We ran ωB97M-V//ωB97X-D3(BJ) on gaseous CCl4 (name: carbon tetrachloride) and found that its energy change of the cation on relaxation from the neutral geometry (cation consists of weakly bound fragments) is -0.69 eV.
We ran r²SCAN+rVV10 on (1,5-cyclooctadiene)dimethylplatinum adsorbed on α-cristobalite SiO2(101) with 4.9 single silanols per nm² (coverage 0.61 per nm², intact) and found that its net atoms-in-molecules (Bader) charge on the adsorbate is 0.09 e and its shift in the local vacuum level above the surface upon adsorption is -0.65 eV.
We ran ωB97X-D3(BJ) on the gas-phase abstraction reaction of H atoms with VCl$_4$ to give VCl$_3$ and HCl and found that its S(TS) − S(separated reactants) at 298 K and 1 bar on the triplet path is -82.2 J/(mol K) and its zero-point component of ΔH‡ for the S = 1 pathway vs. separated reactants is 2.5 kJ mol⁻¹.
When a Ga atom (bonded to 4 O at 1.83 to 1.85 Å) in amorphous InGaZnO4 of low density (5.24 g/cm³) (defect-free, quenched sample 3) is calculated with r²SCAN with semicore states (remark: such values missed their lab check; a learned potential made the glass), the quadrupole interaction constant C_Q of the ⁷¹Ga nucleus is -12.1 MHz.
When slip by 1/2[1-10] on the (111) plane in C [Fd-3m] (shuffle set, n = 2×10²⁰ cm⁻³) is calculated with LDA on r²SCAN geometries (remark: not checked against measurements), the unstable SFE with out-of-plane relaxation only is 9710 mJ/m².
We ran CCSD(T)//ωB97X-D3(BJ) on the CHClBr + H⁺ + 2e⁻ channel in the electron ionization of gas-phase CH$_2$ClBr and found that its thermodynamic energy threshold E$_{thr}$ at 0 K is 17.70 eV.
When SiMe3(OH) adsorbed on bare Si(100), with buckled dimers (p(2×2)) (coverage 0.85 per nm², intact) is calculated with HSE06-D3//r²SCAN+rVV10 (remark: the same calculation in r2SCAN+rVV10 missed its lab check; at best metastable, as a reacted form is lower in r2SCAN+rVV10), the adsorption energy, defined as E(adsorbate/surface) − E(surface) − E(free adsorbate) is -1.50 eV.
We ran r²SCAN+rVV10 on the reaction [C2H3O2]* + MoCp2H2 → H* + [C2H3O2]MoH(C5H5)2* (MoCp2H2 = bis(cyclopentadienyl)dihydridomolybdenum) at a full inhibitor layer of acetic acid (bound by AcOH + OH* → C2H3O2* + H2O; 5.4 per nm²) on OH-terminated amorphous Al$_2$O$_3$ (7.2 OH nm⁻²) (in-plane cell area 1.11 nm²) (remark: an unconfirmed saddle; one patch of a glass that a learned potential made; other bonds change too; the reference layer relaxed to a lower form; the slab has a lower form) and found that its Bader partial charge on the reacting Al atom in the transition-state structure is 2.53 e, its Bader partial charge on the reacting O atom in the transition-state structure is -1.25 e, its Bader partial charge on the reacting Mo atom in the transition-state structure is 1.42 e and its Bader partial charge on the reacting H atom in the transition-state structure is -0.65 e.
We ran B2GP-PLYP-D3(BJ)//ωB97X-D3(BJ) on gaseous GaCl2(Me-amd) (name: dichloro(N,N'-dimethylacetamidinato)gallium) (remark: not checked against measurements) and found that its vertical IE is 8.65 eV, its IP_ad is 8.30 eV, its AEA with rearrangement upon electron attachment is 0.32 eV and its vertical detachment energy of the rearranged anion is 2.98 eV.
We ran RPBE on W at the Mo(110)/β-Si$_3$N$_4$(0001) coincidence interface (1 solute per 1.05 nm², 15:2 surface unit cell match, twist angle 19.5°, Si$_3$N$_4$ strain 3.6% and 1.5%) (remark: not checked against measurements; an idealized interface, with no sites tried inside the Si3N4) and found that its ΔE$_{seg}$ for the most stable segregation site, bulk Mo substitutional reference (negative = attractive) is -0.01 eV.
When In2O3 (Ia-3) with Sn on 3.12% of the In sites (9.5×10²⁰ cm⁻³) (periodic array of neutral dopants, site beside 6 O, at the undoped r2SCAN lattice, site symmetry -3, no spin-orbit coupling) is calculated with LAK on r²SCAN geometries (remark: the same calculation in HSE06 missed its lab check; another form is close in energy, and other methods may prefer it), the calculated E$_g$(charged) − E$_g$(neutral) for the undoped host with as many extra electrons in jellium is -0.006 eV, the increase in the absorption threshold energy on adding the same number of electrons to the undoped host in jellium is 1.180 eV, the optical mass of the pristine host at the same free-electron density with compensating jellium is 0.392 m0 and the Drude plasma frequency of the pristine host with the same electron concentration and a uniform compensating background is 1.83 eV.
When RuF5* + AlH3* → AlH3F* + RuF4* on Ru(0001) is calculated with rev-vdW-DF2, the Ru-F bond length in the transition state (breaking bond) is 2.15 Å, the r(F···Al) of the newly forming bond in the transition structure is 3.12 Å, the magnitude of the imaginary vibrational wavenumber at the saddle point, slab kept rigid is 78 cm-1, the net Bader charge on the adsorbate in the activated complex is -0.89 e and the zero-point energy contribution to the forward activation barrier is -0.03 eV.
When Ce-substituted Pca2₁ Hf$_{0.5}$Zr$_{0.5}$O$_2$, 6.25% of cation sites (cell and ions relaxed to zero stress, single Hf$_{15}$Zr$_{15}$Ce$_2$O$_{64}$ SQS cell) is calculated with DFT-PBEsol, the tr(ε^S)/3 (static, relative) is 25.5, the clamped static relative permittivity along a (long axis) is 22.3, the constant-strain static dielectric constant, b-axis component is 27.8 and the static k value along the polar c axis at fixed strain is 26.5.
When the reaction MoO2Cl2 → MoO2Cl* + Cl* at a full inhibitor layer of butanethiol (bound by BuSH + OH* → C4H9S* + H2O; 3.3 per nm²), less one molecule per cell, on OH-terminated amorphous HfO$_2$ (6.7 OH nm⁻²) (in-plane cell area 1.19 nm²) is calculated with ωB97M-V//r²SCAN+rVV10 (remark: not checked against measurements; from a constrained structure, not a true saddle; one patch of a glass that a learned potential made), the transition-state energy referenced to the reactants at infinite separation is -1.05 eV, the reaction barrier from the adsorbed state is 0.19 eV and the change in transition-state energy on inhibition, inhibited minus uninhibited, most favourable site on each surface is 0.55 eV.
When the anation of [CoF$_4$(H$_2$O)$_2$]⁻ by F⁻ to [CoF$_5$(H$_2$O)]²⁻ in aqueous media (leaving group H$_2$O) is calculated with ωB97M-V/SMD//B3LYP-D4 with 12 explicit outer waters plus a DLPNO-CCSD(T) correction found without them (remark: the same calculation in ωB97M-V/SMD missed its lab check; the method's mean absolute error on like measurements is 2.3 log units; a species may have a lower form), the binding constant expressed as log10 K at 25 °C is -1.2.
When a Sb$_{N}$ center in GaN (spin-polarized, total moment 2 μB at charge state +2 and 1 μB at charge state +1) is calculated with DD-r²SCAN (remark: the spin is unsure; such values missed their lab check), the emission FWHM at 0 K for electron capture in charge state +2 is 0.38 eV.
We ran DFT-PBEsol on BaSnO$_3$ in its perovskite form ((001) film at +2% biaxial strain, space group Fmmm, pseudocubic axes a ≤ b, single domain at 0 K and fixed strain) (remark: not checked against measurements; its symmetry isn't settled; the gap is narrow, which makes responses unsure) and found that its secant permittivity along the film normal between ±1 MV/cm is 19.7, its P$_{ind}$ normal to the film (E = 1 MV/cm) is 1.66 μC/cm² and its out-of-plane W$_{st}$ at 1 MV/cm is 0.83 J/cm³.
We ran optB88-vdW//rev-vdW-DF2 on the surface reaction cyclo[CH(CH$_2$CH$_3$)CH$_2$CH$_2$CH$_2$CH$_2$](ads) → cyclo[C(CH$_2$CH$_3$)CH$_2$CH$_2$CH$_2$CH$_2$](ads) + H(ads) on Ir(111) (remark: the same calculation in rev-vdW-DF2 missed its lab check; further bonds break past the saddle) and found that its E$_{TS}$ − E$_{IS}$, with the adsorbed reactant as initial state is 0.76 eV and its E$_a$,app (from the gas-phase reactant) is -0.21 eV.
We ran r²SCAN+rVV10 on a freestanding (101)-oriented ZrO$_2$ thin film 6 cation layers thick, cut from the ferroelectric orthorhombic Pca2_1 phase (c as the polar axis, unpassivated) (remark: not checked against measurements; it may have no barrier to the lower form; only metastable) and found that its layer-averaged cation Bader charge (cation layer 1, numbered from the positive face of the polarisation) is 2.59 e, its layer-averaged cation Bader charge (cation layer 2, numbered from the positive face of the polarisation) is 2.66 e, its layer-averaged cation Bader charge (cation layer 3, numbered from the positive face of the polarisation) is 2.68 e, its layer-averaged cation Bader charge (cation layer 4, numbered from the positive face of the polarisation) is 2.69 e, its layer-averaged cation Bader charge (cation layer 5, numbered from the positive face of the polarisation) is 2.67 e and its layer-averaged cation Bader charge (cation layer 6, numbered from the positive face of the polarisation) is 2.60 e.
When Bi on Y's site in cubic Y2O3 [Ia-3] (on the 8a site with 6 O neighbours at a mean 2.28 Å) is calculated with DFT-r2SCAN, the shortest Bi–O bond length, q = +2 is 2.14 Å and the distance of the Bi atom from the lattice site, charge +2 is 0.01 Å.
We ran r²SCAN+rVV10 on wurtzite AlN:Ge with 12.5% cation-site substitution and 4.17% of cation sites vacant for charge compensation (0 GPa, one Al$_{40}$Ge$_6$N$_{48}$ quasirandom supercell, lowest of the unconstrained ferroelectric switching paths found, 48 formula units) and found that its cell volume per cation at the saddle point is 21.29 Å^3, its axial ratio c/a at the transition state is 1.619 and its calculated band gap (at the transition state) is 2.77 eV.
When CH$_2$NC* → CH$_2$* + CN* on Cu(111) is calculated with harmonic transition-state theory on RPBE//rev-vdW-DF2, the log₁₀ of the forward rate constant k$_f$ (s⁻¹) at 200 °C is -2.2, the log₁₀ of the forward rate constant k$_f$ (s⁻¹) at 300 °C is 0.4, the log₁₀ of the forward rate constant k$_f$ (s⁻¹) at 400 °C is 2.3 and the log10 of the reverse rate constant in s⁻¹ at 300 °C, per site at unit coverages is 3.2.
When an isolated pair of neutral Li and I atoms (lowest electronic state found, relative to the separate atoms) is calculated with scalar-relativistic MP2 (remark: not checked against measurements), the interatomic potential at 1.5 Å is 4.023 eV, the interatomic potential at 1.6 Å is 1.491 eV, the interatomic potential at 1.8 Å is -1.624 eV and the interatomic potential at 2 Å is -3.112 eV.
We ran rev-vdW-DF2 on SiHCl$_3$ adsorbed on Ni-terminated δ-Ni$_2$Si(100) (axes b < a < c) (remark: this method missed its lab check on binding energies; some starts fell apart, so it may be short-lived) and found that its ΔG$_{ads}$ (harmonic approximation, 200 °C, 10 Pa) is -0.33 eV, its ΔG$_{ads}$ (harmonic approximation, 300 °C, 10 Pa) is -0.08 eV and its ΔG$_{ads}$ (harmonic approximation, 400 °C, 10 Pa) is 0.17 eV.